{"compound": "ZnCr5Se8", "space_group": "F-43m", "method": "r²SCAN", "mean Bader basin volume V_Bader of Zn [Å3]": 15.1, "mean Bader basin volume V_Bader of Cr [Å3]": 11.7, "mean Bader basin volume V_Bader of Se [Å3]": 27.8}
{"compound": "CaBiO(PO4)", "space_group": "P-1", "method": "HSE06", "computed band-gap energy [eV]": 4.8}
{"compound": "CsKPb2As2", "space_group": "P3m1", "method": "r2SCAN + SOC", "VB spin splitting [meV]": 140, "spin splitting ΔCB [meV]": 310, "spin-splitting coefficient α for conduction electrons [eV Å]": 2.3}
{"compound": "Ra2LuBiO6", "space_group": "Fm-3m", "method": "r2SCAN shifted to the HSE06 gap", "photon energy hν at the 10 per micron onset of direct absorption [eV]": 3.95, "linear absorption coefficient (direct transitions, 589 nm) [per μm]": 0.00, "ideal solar cell efficiency for a 0.5 μm thick absorber with direct absorption only [%]": 2.5}
{"compound": "Hf5MoSi4", "space_group": "P4/m", "method": "r²SCAN", "shear modulus μ [GPa]": 114, "modulus of elasticity [GPa]": 278, "Poisson's ratio σ": 0.22, "mass density [g/cm3]": 10.6, "B [GPa]": 164, "elastic anisotropy (universal index)": 0.26}
{"compound": "TiFe2Ir", "space_group": "F-43m", "method": "r²SCAN", "CIELAB lightness L*": 79, "a*": -2, "CIELAB b* (+ yellow, − blue)": 2, "C*": 3}
{"compound": "Na3CrV2S6", "space_group": "C2/m", "method": "r²SCAN", "μ0M [T]": 0.38}
{"compound": "SrRu2Zn2C", "space_group": "P4/mmm", "method": "r²SCAN", "ε″ (interband, 0.5 eV)": 65, "ε″ (interband, 0.75 eV)": 35, "ε″ (interband, 1 eV)": 23, "ε″ (interband, 1.25 eV)": 16, "ε″ (interband, 1.5 eV)": 9.4, "ε″ (interband, 2 eV)": 16}
{"compound": "BaPrTcN4", "space_group": "P21/m", "method": "r²SCAN", "CBM effective mass [m_e]": 1.40}
{"compound": "ScHf3N", "space_group": "Pmn21", "method": "r²SCAN", "ε″ (interband, 3 eV)": 11, "ε″ (interband, 5 eV)": 6.4}
{"compound": "Ca2MnRuO6", "space_group": "P21/c", "method": "r2SCAN+U", "μ0M [T]": 0.10, "spin polarisation at the Fermi level [%]": 100}
{"compound": "K3NaPu2O6", "space_group": "C2/c", "method": "HSE06", "computed band-gap energy [eV]": 2.8}
{"compound": "Cu2Cd3P10", "space_group": "R3m", "method": "r²SCAN", "me* in the ab plane [m_e]": 0.31, "electron effective mass along the c axis [m_e]": 0.25}
{"compound": "AgCmTe2", "space_group": "P-421m", "method": "r2SCAN+rVV10", "average volume per atom [Å3/atom]": 30}
{"compound": "AlPSe3", "space_group": "C2/m", "method": "HSE06", "computed band-gap energy [eV]": 1.4}
{"compound": "Mg5Si2O8F2", "space_group": "P21/c", "method": "r²SCAN", "K/G": 1.61, "longitudinal speed of sound [km s⁻¹]": 8.45, "transverse sound velocity [km s⁻¹]": 4.93, "average elastic wave velocity vm [km s⁻¹]": 5.47, "Debye temperature [K]": 744, "minimum lattice thermal conductivity [W m-1 K-1]": 2.1}
{"compound": "CoPt2", "space_group": "Cm", "method": "r²SCAN", "plasma energy ħω_p [eV]": 5.63, "rms Fermi velocity ⟨v_F²⟩^(1/2) [×10⁵ m/s]": 4.90, "bulk resistivity × electron mean free path [×10⁻¹⁶ Ω m²]": 9.35, "minimum plasma frequency [eV]": 4.26, "max. plasma freq. [eV]": 6.81, "product of bulk resistivity and mean free path (ρ0λ) along the optimal axis [×10⁻¹⁶ Ω m²]": 5.91}
{"compound": "K2Pb3(CO3)3F2", "space_group": "P63/mmc", "method": "r2SCAN+rVV10 shifted to the HSE06 gap", "refractive index n (λ → ∞)": 1.84, "optical dielectric constant": 3.40, "index of refraction n for 589 nm light": 1.88, "long-wavelength refractive-index anisotropy": 0.173, "birefringence Δn at 589 nm": 0.187, "νd": 30}
{"compound": "K4NaU3O12", "space_group": "Im-3m", "method": "r²SCAN", "number of electrons in occupied 3p states per K atom": 6.0, "mean energy of the filled potassium 3p states measured from the Fermi level [eV]": -11.96, "number of electrons in occupied 6d states per U atom": 1.7, "mean energy of the filled uranium 6d states measured from the Fermi level [eV]": -3.15, "number of electrons in occupied 5f states per U atom": 2.5, "mean energy of the filled uranium 5f states measured from the Fermi level [eV]": -1.84}
{"compound": "LiTlPo", "space_group": "P4/nmm", "method": "HSE06", "computed direct band gap [eV]": 1.67, "computed SOC-corrected band gap [eV]": 0.70, "computed direct band gap with SOC [eV]": 1.10}
{"compound": "PdPt6Ge", "space_group": "Fmmm", "method": "r²SCAN", "heat of formation [eV per atom]": -0.1}
{"compound": "HgZn(AsO4)(OH)", "space_group": "Pnma", "method": "r²SCAN", "second-order elastic constant C44 [GPa]": 37.2, "second-order elastic constant C55 [GPa]": 27.3, "second-order elastic constant C66 [GPa]": 32.3}
{"compound": "MgHg3Te4", "space_group": "P-43m", "method": "GW (G₀W₀@r2SCAN)", "computed band-gap energy [eV]": 0.8}
{"compound": "KRa2Ni2F9", "space_group": "R3m", "method": "HSE06", "computed direct band gap [eV]": 6.39, "computed SOC-corrected band gap [eV]": 6.29}
{"compound": "Ta3V3Rh2", "space_group": "R32", "method": "r²SCAN", "number of electrons in occupied 5d states per Ta atom": 4.0, "mean energy of the filled tantalum 5d states measured from the Fermi level [eV]": -2.48, "number of electrons in occupied 3d states per V atom": 3.9, "mean energy of the filled vanadium 3d states measured from the Fermi level [eV]": -1.76, "number of electrons in occupied 4d states per Rh atom": 8.1, "mean energy of the filled rhodium 4d states measured from the Fermi level [eV]": -3.59}
{"compound": "AgPbF4", "space_group": "I4/mcm", "method": "r²SCAN", "number of electrons in occupied 4d states per Ag atom": 9.3, "occupied Ag 4d band center relative to the valence band maximum [eV]": -2.62, "number of electrons in occupied 6s states per Pb atom": 1.9, "occupied Pb 6s band center relative to the valence band maximum [eV]": -4.67, "number of electrons in occupied 6p states per Pb atom": 0.6, "occupied Pb 6p band center relative to the valence band maximum [eV]": -3.90}
{"compound": "Ba7SbS5", "space_group": "Cmcm", "method": "r2SCAN+rVV10", "DOS at EF with SOC [per eV per atom]": 0.19}
{"compound": "Sc4SiC2Sb", "space_group": "P-6m2", "method": "r²SCAN", "CIELAB lightness L*": 78, "a*": 1, "CIELAB b* (+ yellow, − blue)": 6, "C*": 6}
{"compound": "AgAl2O(BO3)2", "space_group": "C2", "method": "r²SCAN", "boron electric field gradient (Vzz) [×10²¹ V/m²]": 2.67, "(Vxx − Vyy)/Vzz at the B site": 0.18, "magnitude of e²qQ/h at the B site [MHz]": 2.62, "highest nuclear quadrupole resonance frequency of boron [MHz]": 1.32}
{"compound": "MgHf4Zn", "space_group": "P4/mmm", "method": "r²SCAN", "average volume per atom [Å3/atom]": 21}
{"compound": "V5Cr6Mn", "space_group": "Cmmm", "method": "r²SCAN", "net magnetization [μB/atom]": 0.2}
{"compound": "Ca2Pt4GeSi3", "space_group": "P-4m2", "method": "r²SCAN", "K0 [GPa]": 135}